DFT results

* beta-CSi, substitutional chromium impurity at the silicon site, 3C polytype, charge +1, spin 1/2, about D2d symmetry, nucleus: C with 4 Si at 1.88 to 1.89 Å, 3.62 Å from the atom with the most spin, mean of 8 alike: PBEsol on HSE06 geometries isotropic ¹³C hyperfine coupling constant 0.67 MHz, dipolar ¹³C hyperfine coupling constant T (A∥ = a_iso + 2T) 0.46 MHz, ∫(ρ↑ − ρ↓) dV over the atom's Voronoi cell 0.000 electrons